{"formula": "Al(CH3CH(CH2)CH3)Cp adsorbed on Al-terminated γ-TiAl(110)", "xc": "rev-vdW-DF2", "shortest bond between an Al atom of the adsorbate and an Al atom of the surface [angstrom]": 2.72, "minimum adsorbate–surface Al–Ti distance [angstrom]": 2.73, "minimum adsorbate–surface C–Al distance [angstrom]": 2.40, "longest Al-C bond length in the adsorbate [angstrom]": 2.25, "max. C-C bond length (adsorbate) [angstrom]": 1.54}
{"formula": "Al(CH3CH(CH2)CH3)(N(CH3)2) adsorbed on Al/Sc-terminated Al3Sc(111)", "xc": "rev-vdW-DF2", "shortest bond between an Al atom of the adsorbate and an Al atom of the surface [angstrom]": 2.63, "minimum adsorbate–surface Al–Sc distance [angstrom]": 2.89, "minimum adsorbate–surface N–Sc distance [angstrom]": 2.33, "Al–C bond length in the adsorbate [angstrom]": 1.99, "max. C-C bond length (adsorbate) [angstrom]": 1.54, "Al–N bond length in the adsorbate [angstrom]": 1.93}
{"formula": "Al(CH3)Cp adsorbed on Al-terminated θ-CuAl2(001)", "xc": "rev-vdW-DF2", "remark": "a bond is so stretched that an adsorbate may be little more than its pieces", "shortest bond between an Al atom of the adsorbate and an Al atom of the surface [angstrom]": 2.59, "minimum adsorbate–surface C–Al distance [angstrom]": 2.02, "Al–C bond length in the adsorbate [angstrom]": 1.98, "max. C-C bond length (adsorbate) [angstrom]": 1.56}
{"formula": "adsorbed AlH2Cl on Al-terminated Al3Ti(110)", "xc": "rev-vdW-DF2", "shortest bond between an Al atom of the adsorbate and an Al atom of the surface [angstrom]": 2.63, "minimum adsorbate–surface Al–Ti distance [angstrom]": 2.71, "minimum adsorbate–surface H–Al distance [angstrom]": 1.74, "Al–Cl bond length in the adsorbate [angstrom]": 2.15, "Al–H bond length in the adsorbate [angstrom]": 1.80}
{"formula": "adsorbed AlHBr on Al-terminated Al3Ta(110)", "xc": "rev-vdW-DF2", "shortest bond between an Al atom of the adsorbate and an Al atom of the surface [angstrom]": 2.62, "minimum adsorbate–surface Al–Ta distance [angstrom]": 2.63, "minimum adsorbate–surface H–Al distance [angstrom]": 1.79, "Al–Br bond length in the adsorbate [angstrom]": 2.29, "Al–H bond length in the adsorbate [angstrom]": 1.76}
{"formula": "AlI2 adsorbed on Al-terminated RuAl(100) precovered with 20.5 O per nm²", "case": "1.07 nm² cell", "xc": "rev-vdW-DF2", "remark": "the surface itself rearranges; the layer rearranges into a lower form than its reference; may include a further rebuilding of the surface", "shortest bond between an Al atom of the adsorbate and an Al atom of the surface [angstrom]": 2.64, "minimum adsorbate–surface I–Al distance [angstrom]": 2.57, "longest Al-I bond length in the adsorbate [angstrom]": 2.85}
{"formula": "AlCl3 adsorbed on bare Al(111)", "case": "coverage 0.91 per nm², intact", "xc": "vdW-DF2", "minimum Al–Al bond length, adsorbate to surface [angstrom]": 2.62}